Relaxed structures from a DFT study of interstitial La at the 90° Shockley partial in Si (Fd-3m)

They can include metastable forms and reference structures, such as a clean host or a free molecule. Learned potentials proposed many of the starting structures, and made any amorphous part.

The defect in the dipole's cell (LaSi576, charge +3), relaxed in r2SCAN:
577
Lattice="18.8433 -18.9121 -0.0004 21.0148 18.9121 -0.0003 0 0 15.3992" pbc="T T T"
Si 16.477 -12.973 0.038
Si 23.088 -12.995 0.045
Si 18.69 -12.195 0.036
Si 25.263 -12.162 0.037
Si 11.945 -9.824 0.028
Si 9.706 -5.787 0.046
Si 30.747 5.873 0.029
Si 32.99 6.696 0.037
Si 26.258 9.059 0.003
Si 28.495 9.862 0.03
Si 15.17 12.177 0.027
Si 21.758 12.211 0.036
Si 17.35 12.995 0.033
Si 23.974 12.996 0.046
Si 21.023 -16.154 0.097
Si 16.616 -15.332 0.071
Si 7.477 -6.652 0.051
Si 9.695 -3.373 0.068
Si 31.788 -2.85 0.096
Si 5.075 -2.751 0.106
Si 35.431 2.77 0.056
Si 8.65 2.894 0.13
Si 4.357 3.565 0.1
Si 17.261 15.347 0.073
Si 23.877 15.357 0.088
Si 19.439 16.159 0.087
Si 38 -0.391 0.162
Si 2.495 0.401 0.185
Si 35.761 0.417 0.186
Si 31.409 -0.557 0.333
Si 4.748 -0.397 0.258
Si 9.091 0.617 0.532
Si 11.357 0.627 1.425
Si 28.577 -0.913 1.611
Si 15.73 -0.395 1.691
Si 24.604 0.398 1.711
Si 26.311 -3.692 1.822
Si 13.143 -3.472 1.824
Si 19.881 -3.54 1.83
Si 28.543 -3.161 1.826
Si 15.44 -2.741 1.82
Si 22.113 -2.743 1.824
Si 22.356 -0.389 1.76
Si 17.988 0.396 1.756
Si 18.275 2.746 1.817
Si 24.932 2.738 1.829
Si 11.776 2.909 1.782
Si 27.228 3.492 1.832
Si 13.989 3.597 1.801
Si 20.509 3.551 1.83
Si 14.053 5.936 1.842
Si 21.93 -9.864 1.92
Si 15.312 -9.806 1.927
Si 28.52 -9.798 1.867
Si 24.124 -9.075 1.911
Si 17.541 -9.04 1.917
Si 30.738 -6.786 1.861
Si 17.557 -6.68 1.876
Si 24.112 -6.744 1.874
Si 26.312 -6.007 1.853
Si 13.083 -5.851 1.878
Si 19.786 -5.899 1.869
La 29.849 1.389 1.922
Si 20.627 5.911 1.869
Si 27.343 5.874 1.889
Si 16.257 6.708 1.864
Si 22.859 6.702 1.879
Si 9.689 6.799 1.861
Si 16.281 9.054 1.904
Si 22.899 9.066 1.918
Si 11.906 9.809 1.864
Si 25.13 9.849 1.93
Si 18.479 9.854 1.915
Si 17.718 -16.143 2.016
Si 19.915 -15.353 2.015
Si 19.788 -12.999 1.97
Si 13.142 -12.948 1.976
Si 15.365 -12.168 1.963
Si 21.986 -12.213 1.964
Si 10.82 -9.019 1.956
Si 10.827 -6.616 1.96
Si 32.915 -5.968 1.953
Si 6.321 -5.887 1.981
Si 32.859 -3.63 2.005
Si 6.249 -3.516 2.019
Si 35.011 -2.783 2.008
Si 8.469 -2.651 2.029
Si 5.447 2.764 2.037
Si 32.227 2.839 2.047
Si 34.409 3.615 2.011
Si 7.575 3.659 2.042
Si 7.511 5.989 1.97
Si 29.601 6.643 1.955
Si 29.613 9.047 1.957
Si 18.446 12.209 1.956
Si 25.11 12.219 1.966
Si 20.646 13.001 1.966
Si 20.543 15.358 2.009
Si 22.744 16.149 2.02
Si 1.43 -0.403 2.106
Si 34.735 -0.43 2.132
Si 39.041 0.41 2.096
Si 5.814 0.418 2.206
Si 32.515 0.342 2.258
Si 8.091 -0.316 2.392
Si 12.367 -0.306 3.419
Si 27.678 0.223 3.614
Si 14.658 0.406 3.593
Si 25.351 -2.806 3.749
Si 12.021 -2.647 3.741
Si 25.479 -0.457 3.684
Si 19.054 -0.4 3.691
Si 21.302 0.408 3.701
Si 14.993 2.75 3.719
Si 17.212 3.542 3.744
Si 10.777 3.758 3.732
Si 18.635 -9.842 3.85
Si 25.222 -9.834 3.843
Si 20.848 -9.061 3.842
Si 27.421 -9.062 3.797
Si 14.177 -9.038 3.849
Si 14.195 -6.659 3.809
Si 20.858 -6.704 3.804
Si 27.413 -6.745 3.783
Si 29.643 -6.088 3.789
Si 16.447 -5.9 3.797
Si 23.068 -5.918 3.797
Si 29.653 -3.789 3.781
Si 23.139 -3.567 3.763
Si 16.539 -3.537 3.753
Si 18.797 -2.753 3.754
Si 21.589 2.759 3.755
Si 23.847 3.553 3.762
Si 17.321 5.9 3.785
Si 23.964 5.915 3.801
Si 10.781 6.062 3.774
Si 13 6.741 3.77
Si 19.536 6.7 3.797
Si 26.217 6.684 3.815
Si 13.002 9.061 3.792
Si 19.572 9.06 3.836
Si 15.198 9.844 3.831
Si 21.787 9.851 3.847
Si 16.615 -15.338 3.947
Si 16.471 -12.979 3.899
Si 23.086 -12.998 3.897
Si 18.685 -12.201 3.891
Si 25.261 -12.166 3.89
Si 11.938 -9.831 3.881
Si 7.477 -6.653 3.901
Si 9.707 -5.787 3.897
Si 9.696 -3.373 3.918
Si 31.763 -2.853 3.922
Si 28.19 2.655 3.878
Si 30.73 5.852 3.899
Si 32.976 6.685 3.901
Si 26.256 9.064 3.851
Si 28.495 9.862 3.882
Si 15.166 12.181 3.875
Si 21.758 12.212 3.886
Si 17.346 13.001 3.885
Si 23.974 12.995 3.897
Si 17.251 15.354 3.939
Si 23.877 15.356 3.939
Si 19.433 16.159 3.941
Si 21.021 -16.155 3.95
Si 5.075 -2.752 3.956
Si 37.969 -0.396 4.024
Si 2.496 0.4 4.037
Si 35.429 2.763 3.98
Si 8.652 2.894 3.979
Si 30.794 3.46 3.97
Si 4.356 3.563 3.952
Si 4.75 -0.397 4.108
Si 35.712 0.403 4.081
Si 31.3 -0.562 4.257
Si 9.093 0.617 4.381
Si 29.014 -0.613 5.292
Si 11.358 0.627 5.275
Si 15.729 -0.395 5.544
Si 17.986 0.397 5.612
Si 24.544 0.404 5.637
Si 11.776 2.909 5.632
Si 28.521 -9.804 5.72
Si 30.741 -6.803 5.722
Si 17.547 -6.691 5.73
Si 24.155 -6.7 5.724
Si 13.082 -5.852 5.73
Si 19.776 -5.907 5.725
Si 26.363 -5.934 5.703
Si 26.416 -3.596 5.673
Si 13.142 -3.472 5.675
Si 19.87 -3.548 5.689
Si 28.636 -2.906 5.655
Si 15.439 -2.741 5.672
Si 22.098 -2.749 5.688
Si 22.316 -0.394 5.652
Si 18.274 2.746 5.668
Si 24.903 2.747 5.702
Si 13.988 3.598 5.65
Si 20.508 3.552 5.684
Si 14.053 5.936 5.692
Si 20.627 5.912 5.72
Si 27.326 5.905 5.749
Si 16.257 6.709 5.713
Si 22.859 6.703 5.731
Si 9.69 6.794 5.712
Si 11.908 9.797 5.72
Si 13.106 -13.004 5.832
Si 19.796 -12.992 5.823
Si 15.332 -12.201 5.816
Si 21.994 -12.201 5.816
Si 15.296 -9.831 5.78
Si 21.947 -9.846 5.772
Si 17.526 -9.054 5.77
Si 10.817 -9.019 5.809
Si 24.143 -9.044 5.762
Si 10.827 -6.616 5.81
Si 32.908 -5.96 5.797
Si 6.322 -5.888 5.831
Si 27.182 3.535 5.79
Si 7.512 5.987 5.822
Si 29.595 6.647 5.822
Si 29.61 9.048 5.811
Si 16.28 9.055 5.752
Si 22.899 9.066 5.768
Si 25.13 9.848 5.782
Si 18.478 9.855 5.764
Si 18.443 12.211 5.806
Si 25.111 12.219 5.816
Si 20.644 13.001 5.816
Si 17.728 -16.14 5.879
Si 19.923 -15.348 5.871
Si 32.839 -3.62 5.851
Si 6.25 -3.516 5.868
Si 34.985 -2.757 5.864
Si 8.469 -2.652 5.878
Si 39.034 0.411 5.946
Si 31.996 2.67 5.895
Si 5.45 2.763 5.886
Si 34.217 3.539 5.867
Si 7.578 3.657 5.891
Si 20.54 15.358 5.861
Si 22.742 16.148 5.87
Si 1.425 -0.404 5.952
Si 34.608 -0.411 6.012
Si 5.817 0.418 6.055
Si 8.093 -0.316 6.242
Si 32.312 0.318 6.167
Si 12.367 -0.306 7.269
Si 28.023 0.319 7.299
Si 14.657 0.407 7.444
Si 25.725 -0.402 7.471
Si 27.424 -9.052 7.645
Si 27.422 -6.733 7.631
Si 29.641 -6.054 7.626
Si 16.443 -5.903 7.649
Si 23.091 -5.892 7.644
Si 29.649 -3.749 7.599
Si 16.535 -3.54 7.606
Si 23.186 -3.536 7.607
Si 18.79 -2.754 7.61
Si 25.408 -2.745 7.587
Si 12.02 -2.647 7.591
Si 19.037 -0.4 7.556
Si 21.277 0.411 7.578
Si 14.992 2.75 7.569
Si 28.399 2.654 7.619
Si 21.576 2.76 7.616
Si 17.211 3.542 7.594
Si 23.831 3.556 7.632
Si 10.777 3.756 7.582
Si 17.321 5.9 7.635
Si 10.782 6.06 7.626
Si 13.001 6.738 7.623
Si 19.535 6.701 7.647
Si 13.004 9.056 7.647
Si 16.467 -12.984 7.745
Si 23.091 -12.994 7.746
Si 18.682 -12.199 7.739
Si 25.264 -12.16 7.739
Si 11.932 -9.842 7.731
Si 18.64 -9.839 7.699
Si 25.228 -9.827 7.691
Si 20.854 -9.05 7.69
Si 14.169 -9.045 7.699
Si 14.192 -6.665 7.66
Si 20.877 -6.691 7.651
Si 9.706 -5.787 7.747
Si 30.725 5.807 7.747
Si 23.961 5.918 7.657
Si 26.213 6.695 7.681
Si 32.956 6.673 7.748
Si 19.571 9.06 7.685
Si 26.253 9.071 7.709
Si 15.197 9.847 7.677
Si 21.787 9.85 7.697
Si 28.493 9.865 7.735
Si 15.163 12.185 7.719
Si 21.758 12.211 7.735
Si 17.343 13.005 7.733
Si 23.974 12.996 7.746
Si 21.031 -16.153 7.8
Si 16.579 -15.343 7.786
Si 7.476 -6.651 7.751
Si 9.696 -3.373 7.768
Si 31.775 -2.876 7.805
Si 5.075 -2.752 7.805
Si 35.381 2.762 7.801
Si 8.652 2.893 7.829
Si 30.733 3.394 7.766
Si 4.363 3.566 7.801
Si 17.241 15.359 7.782
Si 23.877 15.355 7.787
Si 19.423 16.162 7.788
Si 37.951 -0.393 7.866
Si 2.501 0.402 7.88
Si 35.688 0.404 7.915
Si 4.753 -0.398 7.954
Si 31.324 -0.598 8.191
Si 9.093 0.617 8.232
Si 29.065 -0.614 9.144
Si 11.357 0.627 9.125
Si 15.72 -0.396 9.398
Si 24.666 0.403 9.423
Si 26.368 -5.924 9.549
Si 26.428 -3.586 9.515
Si 13.139 -3.474 9.525
Si 19.889 -3.541 9.533
Si 28.643 -2.896 9.495
Si 15.435 -2.742 9.523
Si 22.124 -2.738 9.527
Si 22.399 -0.388 9.471
Si 17.974 0.398 9.47
Si 18.266 2.747 9.522
Si 24.965 2.747 9.531
Si 11.776 2.908 9.483
Si 27.268 3.486 9.541
Si 13.988 3.597 9.502
Si 20.498 3.555 9.539
Si 14.054 5.934 9.544
Si 15.298 -9.832 9.627
Si 21.95 -9.843 9.619
Si 28.522 -9.798 9.568
Si 17.528 -9.052 9.617
Si 24.146 -9.038 9.61
Si 30.738 -6.783 9.562
Si 17.555 -6.688 9.577
Si 24.162 -6.694 9.572
Si 13.08 -5.853 9.579
Si 19.786 -5.901 9.57
Si 20.624 5.914 9.572
Si 27.342 5.867 9.587
Si 16.256 6.711 9.561
Si 22.856 6.705 9.585
Si 9.691 6.799 9.56
Si 16.28 9.057 9.599
Si 22.897 9.068 9.621
Si 11.906 9.812 9.565
Si 18.479 9.855 9.612
Si 25.126 9.855 9.635
Si 17.722 -16.139 9.71
Si 19.918 -15.346 9.711
Si 13.103 -13.008 9.674
Si 19.797 -12.99 9.668
Si 15.329 -12.202 9.662
Si 21.995 -12.197 9.663
Si 10.815 -9.02 9.656
Si 10.825 -6.618 9.659
Si 32.917 -5.973 9.654
Si 6.32 -5.885 9.68
Si 32.859 -3.641 9.718
Si 6.249 -3.515 9.718
Si 34.993 -2.755 9.718
Si 8.469 -2.651 9.727
Si 31.973 2.664 9.714
Si 5.452 2.764 9.736
Si 34.197 3.534 9.705
Si 7.579 3.66 9.742
Si 7.513 5.99 9.67
Si 29.599 6.638 9.658
Si 29.612 9.041 9.657
Si 18.444 12.21 9.651
Si 25.108 12.223 9.668
Si 20.644 13.001 9.663
Si 20.54 15.358 9.704
Si 22.741 16.148 9.717
Si 1.432 -0.403 9.793
Si 39.047 0.413 9.774
Si 34.636 -0.406 9.869
Si 5.817 0.418 9.903
Si 32.351 0.325 10.049
Si 8.092 -0.316 10.091
Si 12.361 -0.306 11.12
Si 28.058 0.303 11.161
Si 25.754 -0.399 11.321
Si 14.649 0.407 11.296
Si 29.654 -3.739 11.443
Si 25.418 -2.741 11.432
Si 12.018 -2.647 11.441
Si 19.067 -0.399 11.39
Si 21.323 0.407 11.397
Si 28.416 2.646 11.439
Si 14.988 2.75 11.421
Si 17.206 3.546 11.446
Si 10.776 3.757 11.432
Si 18.644 -9.835 11.546
Si 25.229 -9.824 11.539
Si 14.173 -9.042 11.546
Si 20.858 -9.046 11.538
Si 27.426 -9.047 11.493
Si 14.195 -6.663 11.507
Si 20.882 -6.687 11.499
Si 27.426 -6.726 11.477
Si 29.645 -6.045 11.475
Si 16.447 -5.9 11.495
Si 23.096 -5.887 11.491
Si 16.541 -3.537 11.451
Si 23.195 -3.53 11.454
Si 18.8 -2.751 11.452
Si 21.593 2.759 11.453
Si 23.853 3.547 11.453
Si 17.319 5.903 11.485
Si 23.968 5.911 11.502
Si 10.781 6.061 11.474
Si 12.999 6.741 11.471
Si 19.533 6.703 11.498
Si 26.221 6.683 11.51
Si 13.003 9.062 11.491
Si 19.57 9.061 11.535
Si 15.199 9.84 11.529
Si 21.785 9.852 11.548
Si 21.027 -16.152 11.643
Si 16.592 -15.337 11.623
Si 16.473 -12.978 11.588
Si 23.092 -12.992 11.594
Si 18.687 -12.195 11.585
Si 25.264 -12.158 11.587
Si 11.935 -9.84 11.578
Si 7.475 -6.65 11.599
Si 9.705 -5.787 11.596
Si 9.694 -3.373 11.618
Si 35.4 2.767 11.626
Si 30.747 3.397 11.6
Si 4.36 3.567 11.648
Si 30.731 5.809 11.587
Si 32.961 6.676 11.591
Si 26.256 9.064 11.551
Si 28.494 9.866 11.578
Si 15.17 12.174 11.573
Si 21.757 12.213 11.585
Si 17.349 12.999 11.581
Si 23.973 12.998 11.598
Si 17.253 15.351 11.628
Si 23.877 15.357 11.636
Si 19.434 16.159 11.636
Si 31.785 -2.875 11.657
Si 5.074 -2.751 11.654
Si 37.996 -0.392 11.703
Si 2.499 0.403 11.727
Si 35.761 0.417 11.734
Si 8.652 2.894 11.679
Si 4.751 -0.397 11.803
Si 31.373 -0.592 12.061
Si 9.089 0.617 12.083
Si 29.101 -0.616 13.021
Si 11.353 0.627 12.977
Si 15.729 -0.395 13.239
Si 28.644 -2.895 13.344
Si 22.395 -0.391 13.317
Si 17.986 0.398 13.303
Si 24.663 0.39 13.267
Si 11.774 2.909 13.334
Si 27.228 3.504 13.313
Si 28.522 -9.8 13.415
Si 30.739 -6.787 13.408
Si 17.555 -6.685 13.424
Si 24.162 -6.694 13.42
Si 13.083 -5.85 13.426
Si 19.786 -5.9 13.417
Si 26.368 -5.924 13.397
Si 26.428 -3.585 13.364
Si 13.142 -3.471 13.373
Si 19.886 -3.541 13.38
Si 15.439 -2.74 13.369
Si 22.12 -2.74 13.372
Si 18.275 2.748 13.365
Si 24.941 2.737 13.376
Si 13.986 3.598 13.352
Si 20.509 3.553 13.378
Si 14.052 5.937 13.393
Si 20.627 5.912 13.419
Si 27.342 5.882 13.433
Si 16.256 6.709 13.414
Si 22.86 6.702 13.428
Si 9.69 6.797 13.409
Si 11.906 9.809 13.414
Si 13.12 -12.993 13.514
Si 19.799 -12.988 13.516
Si 15.343 -12.192 13.507
Si 21.997 -12.197 13.511
Si 15.303 -9.824 13.474
Si 21.951 -9.842 13.468
Si 10.82 -9.017 13.503
Si 17.533 -9.048 13.464
Si 24.147 -9.038 13.458
Si 10.827 -6.615 13.508
Si 32.921 -5.977 13.504
Si 6.32 -5.887 13.53
Si 32.035 2.669 13.519
Si 34.238 3.553 13.536
Si 7.511 5.988 13.519
Si 29.601 6.653 13.489
Si 16.28 9.054 13.453
Si 22.899 9.065 13.468
Si 29.612 9.052 13.502
Si 25.13 9.846 13.481
Si 18.479 9.854 13.463
Si 18.447 12.208 13.502
Si 25.11 12.218 13.517
Si 20.646 13.001 13.515
Si 17.73 -16.137 13.552
Si 19.925 -15.344 13.559
Si 32.862 -3.645 13.567
Si 6.248 -3.516 13.568
Si 35.005 -2.764 13.561
Si 8.467 -2.652 13.578
Si 1.437 -0.401 13.646
Si 39.053 0.416 13.628
Si 5.448 2.764 13.585
Si 7.576 3.658 13.59
Si 20.546 15.358 13.555
Si 22.745 16.15 13.567
Si 34.731 -0.406 13.668
Si 32.501 0.348 13.847
Si 5.812 0.418 13.754
Si 8.089 -0.316 13.942
Si 12.367 -0.306 14.968
Si 28.025 0.268 14.998
Si 14.658 0.406 15.141
Si 19.055 -0.398 15.233
Si 25.721 -0.411 15.188
Si 21.303 0.408 15.235
Si 28.346 2.703 15.212
Si 27.425 -9.052 15.341
Si 20.874 -6.691 15.347
Si 27.419 -6.732 15.326
Si 29.646 -6.053 15.322
Si 16.45 -5.897 15.344
Si 23.087 -5.897 15.339
Si 29.659 -3.743 15.281
Si 16.541 -3.535 15.3
Si 23.179 -3.539 15.302
Si 18.798 -2.751 15.299
Si 25.401 -2.76 15.281
Si 12.021 -2.647 15.29
Si 14.993 2.75 15.268
Si 21.59 2.758 15.301
Si 17.212 3.542 15.293
Si 23.85 3.55 15.304
Si 10.774 3.758 15.283
Si 17.321 5.9 15.335
Si 10.78 6.062 15.324
Si 12.999 6.741 15.321
Si 19.536 6.701 15.346
Si 13.002 9.061 15.341
Si 18.642 -9.834 15.395
Si 25.225 -9.829 15.388
Si 20.856 -9.05 15.387
Si 14.182 -9.032 15.395
Si 14.198 -6.655 15.356
Si 30.844 3.493 15.388
Si 23.966 5.913 15.351
Si 26.222 6.677 15.364
Si 19.572 9.06 15.385
Si 15.198 9.841 15.382
Si 21.787 9.85 15.396
